Simulation summary

Si (silicon) (Fd-3m, #227), substitutional V on the Si site at the 90° Shockley partial dislocation, Burgers vector 1/6⟨112⟩, line along ⟨110⟩, glide plane (111), core structure: glide set, with the double-period reconstruction, one defect per 15.4 Å of line
functional: r²SCAN
nearest-neighbor distance of V at the dislocation core, charge state -1: 2.32 Å
Löwdin atomic charge of V at the dislocation core (defect charge state -1): 0.64 e
Hirshfeld magnetic moment of V at the dislocation core in charge state -1: 1.77 μ_B
separation between the most favourable binding site and the centre of the dislocation core in charge state -1: 0.2 Å
excess Voronoi cell volume in the defect-free core at its preferred segregation site (charge state -1): 2.3 %